Relaxed structures from a DFT study of the etch step Cl2(g) → Cl (on 1 La) + Cl (on 2 La and 1 O) (Cl2 breaking its Cl-Cl bond) on bare hexagonal La2O3(0001)

They can include metastable forms, forms that only their symmetry keeps from distorting, and reference structures, such as a clean host or a free molecule. Many lattices were held, and may come from another functional. Learned potentials proposed many of the starting structures, and made any amorphous part.

A slab (2 Cl, 36 La and 54 O atoms), relaxed in r2SCAN+rVV10 with the first 45 atoms held:
92
Lattice="11.7859 0 0 -5.893 10.2069 0 0 0 27.5" pbc="T T F"
O 1.963 1.134 6
O 5.891 1.134 6
O 9.82 1.134 6
O -0.001 4.536 6
O 3.927 4.536 6
O 7.856 4.536 6
O -1.966 7.938 6
O 1.963 7.938 6
O 5.891 7.938 6
La -0.001 2.267 6.603
La 3.928 2.267 6.603
La 7.856 2.267 6.603
La -1.965 5.67 6.603
La 1.963 5.67 6.603
La 5.892 5.67 6.603
La -3.93 9.072 6.603
La -0.001 9.072 6.603
La 3.928 9.072 6.603
O 3.926 0 8.106
O 7.855 0 8.106
O 11.784 0 8.106
O 1.962 3.402 8.106
O 5.891 3.402 8.106
O 9.819 3.402 8.106
O -0.002 6.805 8.106
O 3.926 6.805 8.106
O 7.855 6.805 8.106
La 1.96 1.131 9.585
La 5.888 1.131 9.585
La 9.817 1.131 9.585
La -0.005 4.533 9.585
La 3.924 4.533 9.585
La 7.853 4.533 9.585
La -1.969 7.936 9.585
La 1.96 7.936 9.585
La 5.888 7.936 9.585
O -0.004 2.265 10.241
O 3.924 2.265 10.241
O 7.853 2.265 10.241
O -1.968 5.668 10.241
O 1.96 5.668 10.241
O 5.889 5.668 10.241
O -3.933 9.07 10.241
O -0.004 9.07 10.241
O 3.924 9.07 10.241
O 1.978 1.111 12.03
O 5.888 1.142 11.976
O 9.799 1.111 12.029
O -0.005 4.542 12.006
O 3.918 4.519 12.008
O 7.859 4.519 12.007
O -1.964 7.949 12.073
O 1.956 7.949 12.073
O 5.888 7.962 12.084
La -0.005 2.26 12.667
La 3.943 2.264 12.661
La 7.834 2.265 12.661
La -1.983 5.653 12.667
La 1.973 5.653 12.667
La 5.889 5.664 12.722
La -3.932 9.07 12.726
La -0.005 9.123 12.676
La 3.923 9.07 12.725
O 3.998 0.115 14.112
O 7.78 0.117 14.113
O 5.891 3.412 14.143
O 3.863 6.641 14.135
O 7.914 6.641 14.134
O -0.005 0.213 14.185
O -1.873 3.357 14.23
O 1.862 3.357 14.23
O -0.005 6.704 14.24
La 2.051 1.131 15.577
La 9.724 1.131 15.578
La -1.917 7.864 15.623
La 1.908 7.863 15.623
La 5.889 1.138 15.664
La -0.005 4.577 15.679
La 3.927 4.56 15.693
La 7.849 4.559 15.694
La 5.888 7.977 15.888
O -3.842 9.049 15.922
O 3.833 9.049 15.924
O -0.004 9.057 16.208
O 3.931 2.276 16.252
O 7.846 2.276 16.256
O -1.952 5.652 16.323
O 1.943 5.652 16.323
O 5.888 5.673 16.278
O -0.005 2.327 16.641
Cl -0.004 0.825 17.68
Cl 5.892 8.726 18.691

A slab (2 Cl, 36 La and 54 O atoms), relaxed in r2SCAN+rVV10 with the first 45 atoms held:
92
Lattice="11.7859 0 0 -5.893 10.2069 0 0 0 27.5" pbc="T T F"
O 1.963 1.134 6
O 5.891 1.134 6
O 9.82 1.134 6
O -0.001 4.536 6
O 3.927 4.536 6
O 7.856 4.536 6
O -1.966 7.938 6
O 1.963 7.938 6
O 5.891 7.938 6
La -0.001 2.267 6.603
La 3.928 2.267 6.603
La 7.856 2.267 6.603
La -1.965 5.67 6.603
La 1.963 5.67 6.603
La 5.892 5.67 6.603
La -3.93 9.072 6.603
La -0.001 9.072 6.603
La 3.928 9.072 6.603
O 3.926 0 8.106
O 7.855 0 8.106
O 11.784 0 8.106
O 1.962 3.402 8.106
O 5.891 3.402 8.106
O 9.819 3.402 8.106
O -0.002 6.805 8.106
O 3.926 6.805 8.106
O 7.855 6.805 8.106
La 1.96 1.131 9.585
La 5.888 1.131 9.585
La 9.817 1.131 9.585
La -0.005 4.533 9.585
La 3.924 4.533 9.585
La 7.853 4.533 9.585
La -1.969 7.936 9.585
La 1.96 7.936 9.585
La 5.888 7.936 9.585
O -0.004 2.265 10.241
O 3.924 2.265 10.241
O 7.853 2.265 10.241
O -1.968 5.668 10.241
O 1.96 5.668 10.241
O 5.889 5.668 10.241
O -3.933 9.07 10.241
O -0.004 9.07 10.241
O 3.924 9.07 10.241
O 1.987 1.127 12.031
O 9.808 1.125 12.009
O 7.869 4.536 12.009
O 0.003 4.56 12.028
O -1.977 7.93 11.976
O 5.897 7.948 12.011
O 5.878 1.121 12.073
O 3.901 4.519 12.082
O 1.946 7.933 12.072
La -0.001 2.269 12.668
La 3.925 2.265 12.727
La 7.857 2.284 12.668
La -1.976 5.685 12.661
La 1.961 5.668 12.725
La 5.892 5.668 12.721
La -0.049 9.045 12.677
La -3.921 9.054 12.662
La 3.941 9.064 12.667
O 6.058 3.431 14.13
O -0.141 6.808 14.116
O 7.844 6.798 14.144
O 4.029 6.926 14.132
O -2.036 10.078 14.113
O 7.93 0.043 14.237
O -0.012 0.106 14.23
O -1.881 3.337 14.229
O 1.771 3.3 14.186
La 2.005 1.052 15.58
La 5.975 1.123 15.625
La -0.049 4.615 15.581
La 1.992 8.016 15.623
La 9.782 1.111 15.68
La 7.831 4.526 15.69
La -1.975 7.933 15.666
La 5.871 7.92 15.689
O 3.988 2.202 15.912
La 3.889 4.518 15.882
O 1.933 5.76 15.928
O 0.005 9.079 16.214
O 7.875 2.259 16.318
O -1.982 5.669 16.254
O 5.886 5.667 16.275
O -3.939 9.059 16.255
O 3.931 9.091 16.316
O -0.058 2.233 16.643
Cl 1.244 2.989 17.686
Cl 3.238 4.137 18.697
